First-principles data

With r2SCAN, we obtain for a P-on-N substitution (P_{N}) (site 4 of 6) in TiTa₃W₂N₆ [P3m1, #156] (5.56% P-doped) a near-Fermi-level density of states (DOS, window half-width ≈ 0.4 eV) of 0.303 states/eV per atom, a spin polarization around the Fermi energy of -19.70 %, a net magnetic moment of the simulation cell (spin only) of 1.81 Bohr magnetons and a largest local spin magnetic moment μ_spin of 0.402 Bohr magnetons.
Calculations on Ti₂TaSi₅Ge [P1, #1] with WC yield a near-Fermi-level density of states (DOS, window half-width ≈ 0.4 eV) of 0.323 states/eV per atom.
Calculations on Ag substituting for Pb (3-fold site) in Pb3O4 [P42/mbc] (1 in 12) with N12 (remark: doubtful: it includes the strain energy of another functional's geometry) yield a ΔE_sub of 3.2 eV.
Calculations on a Co-on-Ru substitution (Co_{Ru}) in RuAl₆ [Cmcm, #63] (1 out of 4) with PET-OMat-S (machine-learned potential) yield a ΔE_sub of 0.8 eV.
Calculations on a Ge-on-Si substitution (Ge_{Si}) in Hf₃C₂Si [P6₃/mmc, #194] (12.5% Ge-doped) with r2SCAN yield a near-Fermi-level density of states (DOS, window half-width ≈ 0.4 eV) of 0.261 states/eV per atom.
With HSE06, we obtain for the (100) surface of Nb2Se [C2/m] (20.8 Å film) a near-Fermi-level density of states (DOS, window half-width ≈ 0.2 eV) of 0.415 states/eV per atom.
With PBEsol, we obtain for a Pd-on-Co substitution (Pd_{Co}) in ErCoIn₅ [P4/mmm, #123] (1 out of 4) (remark: doubtful) a near-Fermi-level density of states (DOS, window half-width ≈ 0.4 eV) of 1.059 states/eV per atom, a spin polarization around the Fermi energy of -65.26 % and a net magnetic moment of the simulation cell (spin only) of 9.466 Bohr magnetons.
Calculations on the CsCrSe₂(112̄0) surface [R3̄m, #166] (3.9-Å-thick slab) with r2SCAN+rVV10 yield a workfunction of 3.3 eV.